Simulation summary

compound & case & method & remark & log10 of the reverse rate constant in s⁻¹ (250 °C) \\
\hline
bare W(110) & reaction Mo(cht)(CO)3 → Mo(cht)(CO)2* + CO* (Mo(cht)(CO)3 = tricarbonyl(cycloheptatriene)molybdenum) at a full inhibitor layer of 3-hexyne (bound by hexyne → C6H9* + ½ H2; 3.4 per nm²), less one molecule per cell,, 1.48 nm² cell, gas at 10 Pa & transition-state theory on r²SCAN+rVV10 & not checked against measurements; a spectator ligand has slipped on or left its metal; from a constrained structure, not a true saddle; the rate leaves out the wait in a deeper state, so may be far too fast; the top may be a constrained point on the way into the layer; with estimated vibrations & -11.8 \\